Compound	Case	Method	Remark	Result
Mg at the symmetric tilt GB in hcp Ru with boundary plane (20-21) and tilt axis [1-210]	1.39 solute atoms per nm²	RPBE	the same calculation in r2SCAN missed its lab check	energy change on moving the solute from its most stable bulk Ru site to the most stable segregation site (negative if bound) -0.94 eV
Hf0.25Zr0.75O2:Sr (6.25 cat%) in the monoclinic P21/c phase with compensating V_O on 3.12% of sites	stress-free, one quasi-random Zr23Hf7Sr2O62 cell	r²SCAN+rVV10	-	mean Born dynamical charge of Sr 2.68 e; mean Born dynamical charge of Zr 5.20 e; mean Born dynamical charge of Hf 5.20 e; mean Born dynamical charge of O -2.60 e
wurtzite GaN	B–vacancy complex (B_Ga–Vac_Ga), charge -2, C1 symmetry, local vibrational mode: the 5th highest of 5 found about its light atoms, mostly of atoms other than the defect's B, in a phonon gap	r2SCAN	its lab check passed, but had no case like this; the defect has a further local mode, which wasn't calculated	ν_harm 361 cm^-1; harmonic LVM frequency for ¹⁰B instead of ¹¹B at the defect B site 362 cm^-1; ν̃_harm (¹⁴N → ¹⁵N at an N 1.59 Å from the defect B) 354 cm^-1
amorphous Ga-Zn-O with Ga:Zn = 1:1	O atom (bonded to 2 Ga and 1 Zn; 3.84 Å from the defect) at an O vacancy (charge 0; the missing O was bonded to 2 Ga and 1 Zn; nearest metals Ga at 1.2 Å, Ga at 1.6 Å, Zn at 2.1 Å, Zn at 2.8 Å and Ga at 3.2 Å)	r2SCAN	not checked against measurements; a learned potential made the glass; with the core hole its sign may differ	O 1s BE shift (initial state only) vs. mean O BE of the defect-free film -0.21 eV; defect-induced initial-state shift in the O 1s binding energy of the same atom -0.05 eV